Computed values

With r2SCAN molecular dynamics, we obtain for the recoil ejection of SiF from the surface of H/Si(110) (initially one H atop each surface Si) with 7.2 × 10¹⁴ cm⁻² of the H replaced by F (individual trajectory after a 8.874 eV surface-normal kick toward the vacuum on SiF as a whole, linked to the slab by 3 Si–Si bonds, its Si located 1.33 Å below the uppermost atom, 1.25 nm² cell at 0 K) a SiF displacement along the outward normal at t = 8.79 fs of 0.52 angstrom, a SiF displacement along the outward normal at t = 17.79 fs of 1.01 angstrom, a SiF displacement along the outward normal at t = 29.79 fs of 1.56 angstrom, a SiF displacement along the outward normal at t = 41.79 fs of 2.00 angstrom, a SiF displacement along the outward normal at t = 59.79 fs of 2.54 angstrom and a SiF displacement along the outward normal at t = 82.29 fs of 3.02 angstrom.